Formula & Case & Theory & Harmonic wavenumber ν̃ [cm^-1] & Vibrational wavenumber in the harmonic approximation using a cell with 64 sites and a single k point [cm^-1] & Harmonic LVM frequency with the defect's ¹⁶O replaced by ¹⁸O [cm^-1] \\
\hline
silicon & Sb_Si-O_i pair, charge +1, C1 but nearly Cs symmetry, local vibrational mode: the highest of 2, an asymmetric Si-O-Si stretch & r²SCAN & 1165 & 1151 & 1111 \\